DFT results

Compound	System	Functional	Remark	In 3d5/2 CLS relative to the substrate component [eV]
hydroxylated bixbyite In2O3(111), with 3.4 bridging OH per nm²	surface In atom (bonded to 5 O, and to O of the adsorbate; 1.4 Å below the adsorbate-free surface's top heavy atom; one of 2 alike) beside the adsorbed product of the step OH* + MeOH → OMe* + H2O, coverage 0.56 per nm²	HSE06 ΔSCF on r²SCAN+rVV10 geometries	the product may have lower forms	0.20